Calculated properties

Within r2SCAN, the Y_La–O_i pair in A-La2O3 (+2 charge state, on the oxygen site with 4 lanthanum neighbors between 2.37 and 2.45 Å) (remark: such values missed their lab check) is found to have an initial-state O 1s binding-energy shift from the perfect crystal (mean over 2 atoms 1.4 Å from the defect's centre) of 2.69 eV, an initial-state O 1s binding-energy shift from the perfect crystal (one atom 2.7 Å from the defect's centre) of 0.31 eV, an initial-state O 1s binding-energy shift from the perfect crystal (mean over 2 atoms 2.8 Å from the defect's centre) of 2.88 eV, an initial-state O 1s binding-energy shift from the perfect crystal (mean over 2 atoms 3.2 Å from the defect's centre) of 0.23 eV, an initial-state O 1s binding-energy shift from the perfect crystal (one atom 3.5 Å from the defect's centre, the lower in value of 2 sorts there) of 0.31 eV and an initial-state O 1s binding-energy shift from the perfect crystal (one atom 3.5 Å from the defect's centre, the higher in value of 2 sorts there) of 0.38 eV. Within r2SCAN, La on Hf's site next to Ta on Hf's site in HfZrO4 (Pc) (polar orthorhombic phase, Hf and Zr in alternate (001) planes, charge 0) (remark: such values missed their lab check) is found to have an initial-state O 1s binding-energy shift from the perfect crystal (one atom 4.1 Å from the defect's centre) of -0.13 eV. The Mg_Hf–Sn_Hf pair in monoclinic HfO2 (in the q = -2 charge state) was studied in r2SCAN (remark: such values missed their lab check), where its initial-state O 1s binding-energy shift from the perfect crystal (one atom 1.4 Å from the defect's centre, the lower in value of 2 sorts there) equals -0.71 eV, its initial-state O 1s binding-energy shift from the perfect crystal (one atom 1.4 Å from the defect's centre, the higher in value of 2 sorts there) equals -0.61 eV, its initial-state O 1s binding-energy shift from the perfect crystal (one atom 2.4 Å from the defect's centre) equals -0.89 eV, its initial-state O 1s binding-energy shift from the perfect crystal (one atom 2.5 Å from the defect's centre) equals -0.41 eV, its initial-state O 1s binding-energy shift from the perfect crystal (one atom 2.9 Å from the defect's centre, the lower in value of 2 sorts there) equals -0.82 eV and its initial-state O 1s binding-energy shift from the perfect crystal (one atom 2.9 Å from the defect's centre, the higher in value of 2 sorts there) equals -0.16 eV. Within r2SCAN, Li on Ga's site next to N on O's site in β-Ga2O3 (C2/m) (charge +3, on the O site with 3 Ga at 1.84 to 1.94 Å and the Ga site with 4 O at 1.84 to 1.87 Å) (remark: such values missed their lab check) is found to have an initial-state O 1s binding-energy shift from the perfect crystal (one atom 3.3 Å from the defect's centre) of 1.41 eV, an initial-state O 1s binding-energy shift from the perfect crystal (one atom 3.5 Å from the defect's centre, the lower in value of 2 sorts there) of 0.93 eV, an initial-state O 1s binding-energy shift from the perfect crystal (one atom 3.5 Å from the defect's centre, the higher in value of 2 sorts there) of 1.03 eV, an initial-state O 1s binding-energy shift from the perfect crystal (one atom 3.7 Å from the defect's centre) of 1.09 eV and an initial-state O 1s binding-energy shift from the perfect crystal (one atom 4.1 Å from the defect's centre) of 1.36 eV. Within r2SCAN, the Ge_Y–V_Y pair in C-type Y2O3 (q = -2, Y sites with Y–O = 2.28 Å (×6) and Y–O = 2.25–2.33 Å (×6), respectively) (remark: such values missed their lab check) is found to have an initial-state O 1s binding-energy shift from the perfect crystal (one atom 3.5 Å from the defect's centre) of 0.71 eV, an initial-state O 1s binding-energy shift from the perfect crystal (one atom 3.8 Å from the defect's centre) of -1.20 eV, an initial-state O 1s binding-energy shift from the perfect crystal (one atom 4.1 Å from the defect's centre) of -1.23 eV and an initial-state O 1s binding-energy shift from the perfect crystal (one atom 4.2 Å from the defect's centre) of -1.21 eV.